DFT results

| crystal | space group | case | functional | electron effective mass m* [m_e] |
|---|---|---|---|---|
| scandium bismuth aluminum oxide ScBiAl₂O₆ | P4/mmm | at the lattice parameters of LuBiAl₂O₆ | r2SCAN | 0.64 |